Simulation summary

Task: estimate the one-shot HSE06 on r²SCAN+rVV10 orbitals and geometries result for an unsupported 8-cation-layer HfO$_{2}$ ($\bar{1}$01) slab cleaved from the monoclinic P21/c phase (3 H$_{2}$O(ads) per side per cell, cell area 35 Å²) (remark: not checked against measurements; sensitive to the arrangement of H; the k-mesh can miss a band edge).
Answer: ionisation energy (face with the higher vacuum level) 7.15 eV, ionisation energy (face with the lower vacuum level) 7.08 eV, electron affinity (face with the higher vacuum level) 1.27 eV, electron affinity (face with the lower vacuum level) 1.20 eV and theoretical band gap (counting any surface states) 5.88 eV